[rev-vdW-DF2//r2SCAN+rVV10] bare (110)-oriented GaAs substrate, etch step *Ga + *AsH2 + HCl(g) → *Ga-Cl + AsH3(g) (HCl turning AsH2 into AsH3; once the site has reacted with 2 HCl), 1.35 nm² cell (remark: not checked against measurements; a better way to the gas may need less): desorption energy E_des of the volatile product = 0.65 eV
[HSE06 hybrid DFT] Ga vacancy near the GaN(0001)/HfO2 interface, 6.1 Å into the GaN from interface 1, the Ga face, (0001), of GaN against HfO2, at a site bonded to 4 N (remark: one site in one model; a metastable level; the defect moves or rebonds away from this site; a broken-symmetry spin state; this method missed its lab check; includes rebonding): optical (vertical) defect level for charge +2 → +1, referenced to the valence band edge of GaN = 2.05 eV, Franck-Condon relaxation energy in charge state +1 after the vertical transition from +2 = 0.71 eV, configuration coordinate displacement ΔQ for the +2/+1 transition = 12.4 amu^½ Å
[CCSD(T)//ωB97X-D3(BJ)] the gas-phase dissociative ionization e⁻ + SeCl(OtBu) → Se(OtBu)⁺ + Cl + 2 e⁻ (remark: not checked against measurements): thermodynamic threshold (T = 0 K) = 10.86 eV
[r2SCAN meta-GGA] near-interfacial N_i defect in an a-Al2O3/a-InGa3Zn2O8 stack, 0.7 Å into the amorphous InGa3Zn2O8 from interface 2, bonded to 1 In + 2 O at charge +3, bonded to 1 Ga + 1 O + 2 Zn at charge -1 (remark: one site in one model; includes a wider rearrangement of the stack; not converged with the cell's size; the same calculation in HSE06 missed its lab check): effective correlation energy U for defect charge q = +2 = 0.70 eV
[r2SCAN+rVV10] a-SiOCN (11 at.% H, Si40O40N18C10H14 supercell), reaction Si-O + HBr → Si-Br + H-O of one molecule with one Si-O bond, at one 1.61 Å bond picked as typical, with the attacked Si bonded to 2 O, 1 N and 1 C, and the leaving O to 2 Si at an angle of 152° to the bond, before the molecule comes (remark: the glass is a bond-switching model): Bader charge on Si at the site of attack = 3.11 e, Bader charge of the leaving oxygen = -1.64 e
[LAK on r2SCAN geometries] amorphous InGaO_x (In/Ga = 1/2), Ga atom (bonded to 5 O; to 4 O without the defect; 3.36 Å from the defect) at an O vacancy with one H 3.6 Å away (charge -1; as H on metal; the missing O was bonded to 1 In and 2 Ga; the metals nearest to the vacant site are In at 1.5 Å, Ga at 1.7 Å, In at 2.5 Å, Ga at 3.0 Å and Ga at 3.3 Å) (remark: such values missed their lab check; a learned potential made the glass; metals trap two of the electrons, and in HSE06 such forms are almost never as stable as charge +1): gallium-71 quadrupolar coupling C_Q = -17.9 MHz
[HSE06 hybrid DFT] MgZn7Se8 (F-43m), niobium-for-magnesium substitution (Nb_Mg), an ordered alloy (remark: a charge may not be stable): most positive thermodynamically stable charge state = 3 e
[HSE06 on r2SCAN geometries] zinc(II) sulfide (F-43m), Mg_Zn at the Zn core of the 30° Shockley partial dislocation, Burgers vector 1/6⟨112⟩, line along ⟨110⟩, glide plane (111), core structure: glide set, unreconstructed, one defect per 15.2 Å of line (remark: not checked against measurements): ground-state charge of the core-segregated defect with E_F at the middle of the band gap = 0.00 e, lowest-formation-energy charge state in the bulk crystal, E_F at midgap = 0.00 e